gaseous HfO(OH)2, name: dihydroxooxohafnium; ωB97X-D3(BJ); net atomic charge of hafnium in the Hirshfeld scheme: 1.01 e; partial charge (Hirshfeld) of the lone O on central Hf: -0.54 e; Hirshfeld charge per hydroxo ligand: -0.23 e
gaseous HfHCl3⁺, doublet, cation of: trichlorohydridohafnium; ωB97X-D3(BJ); net atomic charge of hafnium in the Hirshfeld scheme: 0.93 e; net atomic charge of hydrogen in the Hirshfeld scheme: 0.07 e; Hirshfeld q_min(Cl): -0.04 e; highest net charge on an individual chlorine atom from Hirshfeld population analysis: 0.08 e; spin population (Hirshfeld) of the hafnium atom: 0.34; spin population (Hirshfeld) of the hydrogen atom: 0.30
gaseous HfCpH, name: (cyclopentadienyl)hydridohafnium; ωB97X-D3(BJ) (remark: a ground state's spin is unsure; a structure keeps a stray imaginary mode); net atomic charge of hafnium in the Hirshfeld scheme: 0.38 e; Hirshfeld fragment charge of Cp: -0.15 e; partial charge (Hirshfeld) of the lone H on central Hf: -0.23 e
gaseous HfH2F, name: fluorodihydridohafnium; ωB97X-D3(BJ) (remark: a structure keeps a stray imaginary mode); net atomic charge of hafnium in the Hirshfeld scheme: 0.68 e; Hirshfeld partial charge on each hydrogen atom: -0.20 e; net atomic charge of fluorine in the Hirshfeld scheme: -0.28 e; spin population (Hirshfeld) of the hafnium atom: 0.97; Hirshfeld spin population ρ_spin of each H: 0.01; spin population (Hirshfeld) of the fluorine atom: 0.01
gaseous Hf(O)H2⁺, doublet, rearranged, cation of: dihydridooxohafnium; ωB97X-D3(BJ); net atomic charge of hafnium in the Hirshfeld scheme: 1.15 e; net atomic charge of oxygen in the Hirshfeld scheme: -0.30 e; Hirshfeld q_min(H): -0.11 e; highest net charge on an individual hydrogen atom from Hirshfeld population analysis: 0.26 e; spin population (Hirshfeld) of the hafnium atom: 0.98; spin population (Hirshfeld) of the oxygen atom: 0.01
gaseous Hf(NH2)2(NMe2)⁺, singlet, cation of: diamido(dimethylamido)hafnium; ωB97X-D3(BJ); net atomic charge of hafnium in the Hirshfeld scheme: 1.08 e; Hirshfeld charge per amido ligand: -0.07 e; sum of Hirshfeld atomic charges in the dimethylamido ligand: 0.06 e
gaseous HfClBr3⁺, doublet, cation of: tribromochlorohafnium; ωB97X-D3(BJ); net atomic charge of hafnium in the Hirshfeld scheme: 0.73 e; net atomic charge of chlorine in the Hirshfeld scheme: -0.06 e; Hirshfeld q_min(Br): 0.00 e; highest net charge on an individual bromine atom from Hirshfeld population analysis: 0.17 e; spin population (Hirshfeld) of the hafnium atom: -0.01; spin population (Hirshfeld) of the chlorine atom: 0.00
gaseous HfH4⁺, doublet, rearranged, cation of: hafnium tetrahydride; ωB97X-D3(BJ); net atomic charge of hafnium in the Hirshfeld scheme: 1.04 e; Hirshfeld q_min(H): -0.12 e; highest net charge on an individual hydrogen atom from Hirshfeld population analysis: 0.10 e; spin population (Hirshfeld) of the hafnium atom: 0.94; lowest spin population on an individual hydrogen atom from Hirshfeld analysis: 0.01; maximum Hirshfeld N_α − N_β on one H atom: 0.03
gaseous HfCl4(NH3)⁺, doublet, cation of: amminetetrachlorohafnium; ωB97X-D3(BJ); net atomic charge of hafnium in the Hirshfeld scheme: 0.69 e; Hirshfeld q_min(Cl): -0.09 e; highest net charge on an individual chlorine atom from Hirshfeld population analysis: 0.08 e; partial charge carried by the NH₃ ligand in the Hirshfeld scheme: 0.39 e; spin population (Hirshfeld) of the hafnium atom: 0.01; lowest spin population on an individual chlorine atom from Hirshfeld analysis: 0.00
gaseous HfF(NMe2)2⁻, singlet, anion of: bis(dimethylamido)fluorohafnium; ωB97X-D3(BJ); net atomic charge of hafnium in the Hirshfeld scheme: 0.12 e; net atomic charge of fluorine in the Hirshfeld scheme: -0.35 e; stockholder (Hirshfeld) charge on each dimethylamido ligand: -0.38 e
gaseous HfOI2, name: diiodooxohafnium; ωB97X-D3(BJ); net atomic charge of hafnium in the Hirshfeld scheme: 0.78 e; net atomic charge of oxygen in the Hirshfeld scheme: -0.47 e; Hirshfeld partial charge on each iodine atom: -0.16 e
gaseous HfCl2(NMe2)2, name: dichlorobis(dimethylamido)hafnium; ωB97X-D3(BJ); net atomic charge of hafnium in the Hirshfeld scheme: 0.66 e; Hirshfeld partial charge on each chlorine atom: -0.25 e; stockholder (Hirshfeld) charge on each dimethylamido ligand: -0.08 e
gaseous HfCl3(OEt)⁻, doublet, anion of: trichloro(ethoxo)hafnium; ωB97X-D3(BJ); net atomic charge of hafnium in the Hirshfeld scheme: 0.40 e; Hirshfeld q_min(Cl): -0.37 e; highest net charge on an individual chlorine atom from Hirshfeld population analysis: -0.35 e; Hirshfeld partial charge of the ethoxo group: -0.32 e; spin population (Hirshfeld) of the hafnium atom: 0.85; lowest spin population on an individual chlorine atom from Hirshfeld analysis: 0.03
gaseous Hf(NMe2)3, name: tris(dimethylamido)hafnium; ωB97X-D3(BJ); net atomic charge of hafnium in the Hirshfeld scheme: 0.48 e; stockholder (Hirshfeld) charge on each dimethylamido ligand: -0.16 e; spin population (Hirshfeld) of the hafnium atom: 0.91; Hirshfeld spin population on each NMe2 ligand: 0.03
gaseous Hf(MeCp)2Me(OMe)⁻, doublet, anion of: methoxo(methyl)bis(methylcyclopentadienyl)hafnium; ωB97X-D3(BJ) (remark: more diffuse functions might bind the anion more; the ion is at best metastable); net atomic charge of hafnium in the Hirshfeld scheme: 0.48 e; Hirshfeld charge on each methylcyclopentadienyl ligand: -0.39 e; Hirshfeld charge on the CH₃ ligand: -0.35 e; methoxy group Hirshfeld charge q(OMe): -0.36 e; spin population (Hirshfeld) of the hafnium atom: 0.46; lowest Hirshfeld spin population on one methylcyclopentadienyl ligand: 0.22
gaseous Hf(vinyl)(OMe)3, name: trimethoxo(vinyl)hafnium; ωB97X-D3(BJ); net atomic charge of hafnium in the Hirshfeld scheme: 0.83 e; vinyl group Hirshfeld charge: -0.22 e; Hirshfeld charge on each methoxy ligand: -0.20 e
gaseous HfMe2⁺, doublet, cation of: dimethylhafnium; ωB97X-D3(BJ); net atomic charge of hafnium in the Hirshfeld scheme: 1.07 e; net Hirshfeld charge of each methyl (CH3) ligand: -0.04 e; spin population (Hirshfeld) of the hafnium atom: 0.94; Hirshfeld spin population on each methyl ligand: 0.03
gaseous Hf(NEt2)2, name: bis(diethylamido)hafnium; ωB97X-D3(BJ); net atomic charge of hafnium in the Hirshfeld scheme: 0.30 e; Hirshfeld charge on each diethylamido ligand: -0.15 e
gaseous HfCp2Cl2⁻, doublet, anion of: dichlorobis(cyclopentadienyl)hafnium; ωB97X-D3(BJ); net atomic charge of hafnium in the Hirshfeld scheme: 0.41 e; Hirshfeld charge of each Cp ring: -0.33 e; Hirshfeld partial charge on each chlorine atom: -0.38 e; spin population (Hirshfeld) of the hafnium atom: 0.53; Hirshfeld spin population on each cyclopentadienyl ligand: 0.19; Hirshfeld spin population ρ_spin of each Cl: 0.05
gaseous HfS2⁻, doublet, anion of: hafnium disulfide; ωB97X-D3(BJ); net atomic charge of hafnium in the Hirshfeld scheme: 0.25 e; Hirshfeld partial charge on each sulfur atom: -0.62 e; spin population (Hirshfeld) of the hafnium atom: 0.94; Hirshfeld spin population ρ_spin of each S: 0.03
gaseous HfF2(NH2)⁺, singlet, cation of: amidodifluorohafnium; ωB97X-D3(BJ); net atomic charge of hafnium in the Hirshfeld scheme: 1.39 e; Hirshfeld partial charge on each fluorine atom: -0.20 e; sum of Hirshfeld atomic charges in the amido ligand: 0.02 e
gaseous Hf(NH3), name: amminehafnium; ωB97X-D3(BJ); net atomic charge of hafnium in the Hirshfeld scheme: -0.20 e; partial charge carried by the NH₃ ligand in the Hirshfeld scheme: 0.20 e; spin population (Hirshfeld) of the hafnium atom: 1.93; Hirshfeld spin population on the NH3 ligand: 0.07
gaseous HfEt, name: ethylhafnium; ωB97X-D3(BJ); net atomic charge of hafnium in the Hirshfeld scheme: 0.20 e; sum of Hirshfeld atomic charges over the CH2CH3 ligand: -0.20 e; spin population (Hirshfeld) of the hafnium atom: 0.98; Hirshfeld spin population of the C2H5 ligand: 0.02
gaseous HfCl4(AsH3)⁻, doublet, anion of: (arsine)tetrachlorohafnium; ωB97X-D3(BJ); net atomic charge of hafnium in the Hirshfeld scheme: 0.30 e; Hirshfeld q_min(Cl): -0.34 e; highest net charge on an individual chlorine atom from Hirshfeld population analysis: -0.33 e; Hirshfeld charge on the arsine ligand: 0.03 e; spin population (Hirshfeld) of the hafnium atom: 0.67; lowest spin population on an individual chlorine atom from Hirshfeld analysis: 0.02